r2SCAN+rVV10 with HSE06 band edges predicts that the HgIn(11-20)/BaAl2O4(0001) interface (remark: this method failed a lab check: a barrier's change between two metals on one substrate) has a φBn of 1.42 eV and a φBp of 4.21 eV.

r2SCAN with HSE06 band edges gives an YCu2/ZnO(10-10) stack (remark: this method failed its lab check) a φBn of -0.38 eV and a φBp of 2.87 eV.

r2SCAN with HSE06 band edges predicts that a Ru2B3/ZnTe(001) stack (remark: this method failed its lab check) has a φBn of 1.30 eV and a φBp of 0.66 eV.

hybrid DFT (HSE06) gives MoSi2(110)/Si(001) interface with Pd substituted for Mo (1.12×10¹⁴ per cm²) (remark: another sort of site lies lower; a nearly equal site gives another shift; an idealized interface; the same calculation in r2SCAN failed its lab check) an electron barrier height of 0.87 eV and a ΦBp of 0.28 eV.

r2SCAN with hybrid band edges gives the amorphous Al0.9Ba0.1O1.05N0.26/GaN insulator-semiconductor interface (remark: a learned potential made the glass; this method failed a lab check: barrier for electrons) a conduction band offset (Al0.9Ba0.1O1.05N0.26 relative to GaN) of 2.415 eV.

r2SCAN+rVV10 with HSE06 band edges predicts that the Au(100)/Ba3In2O6(001) interface (remark: this method failed a lab check: a barrier's change between two metals on one substrate) has a φBn of 0.10 eV and a φBp of 2.01 eV.

r2SCAN+rVV10 with HSE06 band edges gives Re(0001) on ZrO2(210) (polar orthorhombic hafnia structure) a φBn of 2.04 eV.

r2SCAN with hybrid band edges predicts that amorphous Zr0.8La0.2O1.63N0.18 on GaN (remark: a learned potential made the glass; this method failed a lab check: barrier for electrons) has a conduction band offset (Zr0.8La0.2O1.63N0.18 relative to GaN) of 1.146 eV.

r2SCAN+rVV10 with HSE06 band edges gives monolayer InSe on Zn(0001) (remark: this method failed a lab check: a barrier's change between two contacts, against spectra) a φBn of 0.198 eV and a φBp of 2.214 eV.

r2SCAN+rVV10 with HSE06 band edges predicts that the Zr2Ni(110)/GeF2(101) interface (remark: this method failed a lab check: a barrier's change between two metals on one substrate) has a φBn of 2.25 eV and a φBp of 2.89 eV.

r2SCAN with hybrid band edges gives the amorphous Y0.6B0.4O1.5/Si insulator-semiconductor interface (remark: a learned potential made the glass; this method failed its lab check) a conduction band offset (Y0.6B0.4O1.5 relative to Si) of 2.144 eV and a valence band offset (hole barrier) of 3.558 eV.

r2SCAN+rVV10 with HSE06 band edges gives the PdCoO2(01-12)/Li2PdO2(001) interface (remark: this method failed a lab check: a barrier's change between two metals on one substrate) a φBn of 1.50 eV and a φBp of 1.74 eV.